crystal & symmetry & case & theory & result \\
\hline
MgZnSeS & P3m1 & $\mathrm{Cu_{Mg}}$ center & r2SCAN, against HSE06's band edges & defect's deepest level, from the nearer band edge 1.54 eV; height of Cu's acceptor level above the valence-band top 1.54 eV \\
AgBeGaTe$_{3}$ & Cc & $\mathrm{H_{i}}$ center & r2SCAN+rVV10, against HSE06's band edges & defect's deepest level, from the nearer band edge 0.82 eV; defect's donor level, below the conduction-band bottom 1.00 eV; defect's acceptor level, above the valence-band top 0.82 eV; formation energy of interstitial H⁺ at the valence-band top 1.03 eV \\
Al6AsP5 & C2 & Si on P's site & r2SCAN+rVV10, against HSE06's band edges & defect's deepest level, from the nearer band edge 0.81 eV; defect's donor level, below the conduction-band bottom 1.80 eV; dopant acceptor level above the valence-band top 0.81 eV \\
AgSnF$_{5}$ & C2/c & $\mathrm{In_{Sn}}$ center & r2SCAN, against HSE06's band edges & defect's deepest level, from the nearer band edge 1.48 eV; defect's acceptor level, above the valence-band top 1.79 eV; defect's classical barrier to capture 0.09 eV; peak energy of the acceptor's emission 0.57 eV \\